DFT results

When an In atom (bonded to 4 O; to 5 O without the defect; 2.69 Å from the defect) at an O vacancy holding two H (charge +2; as one H on metal and a hydroxyl; the missing O was bonded to 1 In, 1 Ga and 1 Zn; nearest metals Ga at 2.1 Å, Zn at 2.5 Å, In at 2.7 Å, Zn at 3.3 Å and Ga at 3.5 Å) in In-Ga-Zn oxide (amorphous, 1:3:6 metal atomic ratio) is calculated with DFT-r2SCAN (remark: such values missed their lab check, which had only other elements; a learned potential made the glass), the ¹¹⁵In NMR quadrupolar coupling parameter C_Q is 639 MHz and the asymmetry parameter η of the electric field gradient tensor is 0.42.

When the aqueous conversion of [Zn(C3H4N2)(OH)(H2O)3]⁺ (trigonal bipyramidal, singlet, ligand bound by 1 ring N, protonated at ring N) to [Zn(C3H4N2)(OH)(H2O)2]⁺ (tetrahedral, singlet, ligand bound by 1 ring N, protonated at ring N) (balanced by liquid water; ligand, in any protonation state: pyrazole) is calculated with PBE0-D3(BJ)/SMD//B3LYP-D4 with no outer waters (remark: not checked against measurements), the standard Gibbs free energy change at 25 °C is -3.1 kJ mol⁻¹.

When (2,4-dimethylpentadienyl)(ethylcyclopentadienyl)ruthenium adsorbed on Mo(110), with half a layer of O in threefold hollows (2×1) (intact molecule, surface coverage 0.89 nm^-2) is calculated with r2SCAN+rVV10, the d_min(H_ads-Mo_surf) is 2.28 angstrom, the largest change in Ru-C bond length on adsorption is 0.039 angstrom and the largest change in C-H bond length on adsorption is 0.015 angstrom.

We ran r2SCAN+rVV10 on the etch reaction 1/2 In2O3(s) + 3 HCl(g) + 2 THF(g) → InCl3(THF)2(g) + 1.5 H2O(g) of crystalline In₂O₃ [Ia-3] and found that its overall reaction energy per atom removed is -2.08 eV.

We ran DFT-r2SCAN on an O atom (bonded to 2 In, 1 Ga and 1 Zn; 2.86 Å from the defect) at an O vacancy (charge +2; the missing O was bonded to 2 In and 2 Zn; nearest metals Zn at 2.0 Å, In at 2.2 Å, In at 2.5 Å, Zn at 2.6 Å and Ga at 3.1 Å) in amorphous InGaZnO4 (remark: not checked against measurements; a learned potential made the glass; includes a lasting rearrangement of the glass; without the cell's charged background, about 0.2 eV higher per unit of positive charge; with the core hole its sign may differ) and found that its initial-state O 1s binding energy relative to the average for oxygen in the defect-free film is 0.99 eV and its O 1s binding energy shift without final-state effects, relative to the same atom in the absence of the defect is 0.51 eV.

When monoclinic (P21/c) HfO2 with Mg on 3.12% of the cation sites and compensating vacancies on 1.56% of the O sites (clamped to the polar phase's (001) plane at +3% biaxial strain, in its own lowest orientation, one quasi-random Hf31MgO63 cell) is calculated with DFT (LDA) (remark: not checked against measurements), the tr(ε^S)/3 (static, relative) is 17.5, the strain-clamped static permittivity along the film normal, with both the long axis and the twofold axis in the plane of the film is 19.3, the mean electronic dielectric constant is 4.88, the lowest principal static κ at fixed strain is 14.9, the intermediate principal static dielectric constant at constant strain is 18.2 and the maximum principal value of the clamped static dielectric tensor (constant strain) is 19.4.

When the aqueous conversion of [CeF(H2O)7]³⁺ (square antiprismatic, singlet) to [CeF(H2O)7]³⁺ (dodecahedral, singlet) is calculated with ωB97M-V/SMD//B3LYP-D4 with 12 explicit outer waters and a learned potential's vibrations (remark: not checked against measurements; unsure by about 10 kJ/mol), the standard Gibbs free energy change at 25 °C is 3.0 kJ mol⁻¹.

When an O atom (bonded to 1 Ga and 2 Zn; 2.62 Å from the defect) at interstitial H (charge -1; as H on metal; nearest metals Zn at 1.7 Å, In at 2.0 Å, Ga at 2.9 Å, Zn at 2.9 Å and Zn at 3.2 Å) in In-Ga-Zn oxide (amorphous, 3:1:2 metal atomic ratio) is calculated with LAK on r2SCAN geometries (remark: such values missed their lab check; a learned potential made the glass; usually not the lowest form at this charge), the electric quadrupole coupling constant C_Q of the O-17 nucleus is 4.75 MHz.

When the etch step (*Si)2SiBr2 + HBr(g) → (*Si)SiBr3 + *SiH (HBr breaking the Si-Si back bond; once the site has reacted with 1 HBr) on H-terminated Si(100)-(2×1) (one H per dimer atom) (A_cell = 1.18 nm²) is calculated with rev-vdW-DF2//r2SCAN+rVV10 (remark: not checked against measurements), the adsorption energy E_ads before reaction (negative = exothermic) is -0.20 eV and the reaction energy ΔEr (product relative to isolated reactants) is -0.54 eV.

When Hf₀.₅Zr₀.₅O₂ on Si(001) with a SiO₂ interlayer (interface 2, the first interface of SiO2 with Hf0.5Zr0.5O2) is calculated with DFT-r2SCAN (remark: one small model of the interface; the same calculation in HSE06 missed its lab check), the VBM of a-SiO₂ referenced to the VBM of a-Hf₀.₅Zr₀.₅O₂ is -0.25 eV and the electron barrier height from the amorphous SiO₂ CBM to the amorphous Hf₀.₅Zr₀.₅O₂ CBM is -1.89 eV.

We ran RPBE//r2SCAN+rVV10 on the reaction Hf(NEtMe)4 → C12H31HfN4* + H* (by C-H scission; Hf(NEtMe)4 = tetrakis(ethylmethylamido)hafnium) on bare (110) face of tungsten (in-plane cell area 1.13 nm²) (remark: not checked against measurements) and found that its ΔEr for forming the adsorbed products from the non-interacting reactants is -0.27 eV.

We ran HSE06 on r2SCAN+rVV10 geometries on Hf₀.₅Zr₀.₅O₂ in the antipolar orthorhombic phase, space group Pbca (No. 61) (on a (001) polar-phase template at 0% epitaxial strain, in its own energetically favored orientation, one Hf₁₆Zr₁₆O₆₄ quasirandom configuration) (remark: not checked against measurements) and found that its top of the occupied states relative to that of the polar orthorhombic Pca2_1 film, anion-aligned is -0.13 eV and its conduction band edge relative to that of the polar Pca21 film, with levels aligned at the anions is -0.16 eV.

We ran DLPNO-CCSD(T)/CBS//B3LYP-D4 plus ωB97M-V/SMD solvation with no outer waters and a literature proton hydration energy on [Ir(NH₃)(H₂O)₅]3+ = [Ir(NH₃)(OH)(H₂O)₄]2+ + H+ (aqueous) (remark: the same calculation in ωB97M-V/SMD missed its lab check; the method's mean absolute error on like measurements is 4.4 log units) and found that its dissociation constant (pKa, 25 °C) is -2.3.

When Si-doped antipolar orthorhombic Pbca HfO₂ with 6.25% of the cation sites occupied by Si (on a (111) polar-phase template at +2% epitaxial strain, in its own energetically favored orientation, one Hf₃₀Si₂O₆₄ quasirandom configuration) is calculated with HSE06 on r2SCAN+rVV10 geometries (remark: not checked against measurements; the polar phase is strongly distorted), the film energy relative to the polar orthorhombic phase (Pca2_1) film is 47.0 meV per formula unit.

We ran r2SCAN+rVV10 with HSE06 band edges on a Ru interstitial (Ruᵢ) in 2H-tungsten disulphide (using elemental reference phases for the atomic chemical potentials) (remark: a lower state may be missing; not checked against measurements) and found that its defect formation energy E^f for a mid-gap Fermi level is 3.25 eV and its stable charge state q at midgap EF is 0.00 e.

When CH₄* → CH₃* + H* on the Si-terminated NiSi₂(111) surface is calculated with RPBE//rev-vdW-DF2, the Ea from the adsorbed reactant is 1.86 eV and the transition-state energy referenced to the vapor-phase reactant is 1.91 eV.

When SiH4 adsorbed on Pt(111), with a quarter layer of O in fcc hollows (2×2) (coverage 0.94 per nm², intact) is calculated with rev-vdW-DF2 (remark: not checked against measurements; at best metastable, as a reacted form is lower in r2SCAN+rVV10), the adsorption energy (negative if bound) is -0.25 eV.

When gaseous Ca(O2CH)2 (name: bis(formato)calcium) is calculated with binary-encounter-Bethe (BEB) theory on Hartree-Fock orbitals with an ωB97M-V threshold (remark: not checked against measurements), the ionization rate constant Kiz for Maxwellian electrons at Te = 2 eV is 1.3e-16 m³/s, the ionization rate constant Kiz for Maxwellian electrons at Te = 3 eV is 1.3e-15 m³/s, the ionization rate constant Kiz for Maxwellian electrons at Te = 5 eV is 1e-14 m³/s and the ionization rate constant Kiz for Maxwellian electrons at Te = 10 eV is 6.2e-14 m³/s.

When Cl_O in a stack of (001)-oriented m-HfO₂ between (001)-oriented Ti₃AlC electrodes (interface #1, 8.8 Å from the electrode's outermost atomic layer, in the monoclinic phase of HfO₂, CN = 3 (Hf), 7.5×10¹³/cm²) is calculated with DFT-r2SCAN (remark: one site in one model), the equilibrium defect charge state at the electrode's Fermi level is 1 e, the Bader charge transfer from defect to electrode, in electrons gained by the electrode is 0.10, the Bader charge of the Cl atom is -0.69 e and the nearest-neighbour distance of the Cl atom (Cl–Hf) is 2.41 angstrom.

When (111) cleavage through a layer of substitutional Au on Cu sites in copper [Fm3̄m] (4.52 Au atoms/nm² (1 per 4 primitive surface cells), charge-neutral supercell, cleaved between atomic layers 2.06 Å apart) is calculated with PBEsol on rescaled r2SCAN geometries (remark: not checked against measurements), the relaxed work of separation W_sep (both surfaces combined) is 2.89 J/m^2.

We ran DFT-r2SCAN on Ba-substituted polar orthorhombic HfO₂ with Ba on 6.25% of cation sites and 3.12% of the O sites vacant to compensate it ((001) layer biaxially strained by 0%, one Hf₃₀Ba₂O₆₂ quasirandom cell, no configurational averaging) (remark: not checked against measurements) and found that its tr(ε^S)/3 (static, relative) is 22.5, its out-of-plane static relative permittivity of the film, strain-clamped is 24.1, its mean electronic dielectric constant is 4.65, its static k value along the long a-axis at fixed strain is 20.8, its εb at fixed strain (static) is 22.6 and its static dielectric constant along the polar c axis at fixed strain is 24.1.

When an O atom (bonded to 3 In; 3.09 Å from the defect) at interstitial H (charge -1; as a hydroxyl; nearest metals Zn at 2.5 Å, In at 2.6 Å, In at 2.6 Å, Zn at 2.9 Å and Ga at 3.0 Å) in In-Ga-Zn oxide (amorphous, 2:2:1 metal atomic ratio) is calculated with LAK on r2SCAN geometries (remark: such values missed their lab check; a learned potential made the glass; metals trap two of the electrons, and in HSE06 such forms are almost never as stable as charge +1; includes a lasting rearrangement of the glass), the electric quadrupole coupling constant C_Q of the O-17 nucleus is 4.53 MHz.

We ran DFT-HSE06 on a native P interstitial (Pᵢ) in 3C-gallium(III) phosphide (charge 0, spin 1/2, about Cs symmetry, nucleus: P with 4 Ga at 2.36 to 2.39 Å, 3.12 Å from the atom with the most spin, mean of 2 alike) (remark: the isotropic part lacks core polarization) and found that its isotropic component of the phosphorus-31 hyperfine tensor is 110 MHz and its ³¹P anisotropic hyperfine coupling constant b (A∥ = a + 2b) is 6.98 MHz.

When SiCl₃(a) → SiCl₂(a) + Cl(a) on the (110) face of CsCl-prototype RuSi terminated by both Ru and Si is calculated with RPBE//rev-vdW-DF2 (remark: not checked against measurements), the ΔE of reaction with adsorbates at infinite separation is 0.43 eV.